Task: estimate the RPBE ΔSCF on r2SCAN+rVV10 geometries result for a surface Ru atom (bonded to 6 Al and 4 Ru, and to Ti of the adsorbate; level with the adsorbate-free surface's top heavy atom) beside reacted TiBr4 (split into Br3Ti (on Al and Ru) and Br (on Ru)) on pristine RuAl (110) facet (coverage 1.00 per nm²) (remark: its lab check passed, but had no case like this; other products may be lower).
Answer: core-level Ru 3d5/2 binding-energy shift (relative to the substrate's own line) 0.48 eV